Calculated properties

Task: estimate the DFT-PBE result for a neutral Li antisite on the Ag site (Li_Ag) in Ag₂Li [P-3m1, #164] (supercell of 27 atoms).
Answer: mean outward shift of the defect site's first shell of neighbours -0.009 Å and largest shift of a host atom 0.029 Å

Q: What does DFT-PBEsol give for a neutral Pt-on-Ge antisite (7-fold site) in PtPdGe2 [P21] (32-atom cell)?
A: The mean outward shift of the defect site's first shell of neighbours is 0.131 Å and the largest shift of a host atom is 0.569 Å.

Q: What does DFT-r2SCAN give for a neutral C vacancy (next to 6 Zr) in Zr3TiC4 [Pm-3m] (32-atom cell)?
A: The mean outward shift of the defect site's first shell of neighbours is 0.065 Å and the largest shift of a host atom is 0.065 Å.

Q: What does PBE+D3(BJ) give for a neutral S-site vacancy (V_S) in Pt₂SSe₃ [P3m1, #156] (supercell of 24 atoms)?
A: The mean outward shift of the defect site's first shell of neighbours is 0.044 Å and the largest shift of a host atom is 0.162 Å.